HSE12s run on MnS6F2 (C2/m), sheet, 1 monolayer (remark: not the ground state) finished: maximum site-projected spin moment = 4.500 μ_B
PBEsol+DMFT run on ScTiAg4 (P4/mmm) finished: maximum dynamically screened moment of a d shell in the paramagnetic state = 0.589 μ_B, largest unscreened (instantaneous) d-shell local moment = 1.769 μ_B, quasiparticle mass renormalisation = 1.611